Calculated properties

Zn<sub>i</sub> in gallium(III) arsenide (charge state +1, 1 unpaired electron) was studied in r²SCAN, where its direction-independent on-site spring constant k of zinc equals 4.8 eV/Å².

Within GGA-PBEsol, interstitial Zn in 4H-SiC (space group P63mc) (4H polytype, neutral) (remark: from a small supercell, whose images affect the defect strongly) is found to have an on-site force constant of Zn along the softest direction of 4.6 eV/Å², an intermediate principal value of the onsite force-constant tensor Φ<sub>ii</sub> of the zinc atom of 13.9 eV/Å² and an on-site IFC of Zn (stiffest axis) of 34.6 eV/Å².